Task: estimate the TM result for the neutral Zn vacancy (site 2 of 2) in Hg3Zn2Se5 (Cm) (30-atom supercell, referenced to the pure elements) (remark: doubtful: it includes the strain energy of another functional's geometry).
Answer: formation energy 2.46 eV

Task: estimate the r2SCAN result for a neutral Sn interstitial in AgSnBi (F-43m) (24-atom cell, from the pure elements).
Answer: formation energy 1.44 eV

Task: estimate the HSE06 result for the neutral Si vacancy in La4Si3 (I-43d) (28-atom simulation cell, La-rich chemical potentials) (remark: doubtful: it includes the strain energy of another functional's geometry).
Answer: formation energy 0.44 eV

Q: What does r2SCAN give for a neutral Sr-on-Sb antisite in Sr2SbSnAs (P-1) (30-atom cell, from the pure elements)?
A: The formation energy is 1.28 eV.